* a-GaZnO (Ga:Zn = 5:1), Ga atom (bonded to 4 O; to 5 O without the defect; 3.89 Å from the defect) at an O vacancy (charge 0; the missing O was bonded to 2 Ga and 1 Zn; nearest metals Zn at 1.6 Å, Ga at 1.7 Å, Ga at 1.7 Å, Ga at 3.2 Å and Ga at 3.7 Å): HSE06 on r²SCAN geometries (remark: such values missed their lab check; a learned potential made the glass) C_Q(⁷¹Ga) -21.7 MHz
* a-GaZnO (Ga:Zn = 2:1), Ga atom (bonded to 5 O; 3.54 Å from the defect) at interstitial H (charge -1; as H on metal; nearest metals Ga at 1.6 Å, Ga at 3.3 Å, Ga at 3.4 Å, Ga at 3.5 Å and Ga at 3.5 Å): r²SCAN (remark: such values missed their lab check; a learned potential made the glass; usually not the lowest form at this charge) C_Q(⁷¹Ga) -17.5 MHz, asymmetry parameter of the nuclear quadrupole interaction 0.53
* a-InGaO (In:Ga = 1:2), Ga atom (bonded to 4 O; 3.83 Å from the defect) at an O vacancy (charge 0; the missing O was bonded to 3 In and 1 Ga; nearest metals In at 1.7 Å, Ga at 2.1 Å, In at 2.3 Å, In at 2.4 Å and Ga at 3.0 Å): HSE06 on r²SCAN geometries (remark: such values missed their lab check; a learned potential made the glass) C_Q(⁷¹Ga) -22.1 MHz
* a-InGaO (In:Ga = 1:5), Ga atom (neighbours O at 1.83, 1.83 and 1.88 Å; H at 1.52 Å; nearest metal Ga at 2.78 Å; 1.52 Å from the defect) at interstitial H (charge -1; as H on metal; nearest metals Ga at 1.5 Å, In at 2.3 Å, Ga at 2.3 Å, Ga at 3.5 Å and Ga at 3.5 Å): LAK on r²SCAN geometries (remark: such values missed their lab check; a learned potential made the glass; usually not the lowest form at this charge; includes a lasting rearrangement of the glass; the sign means little, as η is near 1) C_Q(⁷¹Ga) -25.9 MHz, asymmetry parameter of the nuclear quadrupole interaction 0.93
* amorphous In-Ga-Zn-O (In:Ga:Zn = 1:4:1), Ga atom (bonded to 4 O; 3.30 Å from the defect) at interstitial H (charge -1; as a hydroxyl; nearest metals Ga at 2.4 Å, Zn at 2.4 Å, Ga at 2.5 Å, Ga at 2.5 Å and In at 2.8 Å): LAK on r²SCAN geometries (remark: such values missed their lab check; a learned potential made the glass; metals trap two of the electrons, and in HSE06 such forms are almost never as stable as charge +1) C_Q(⁷¹Ga) -12.5 MHz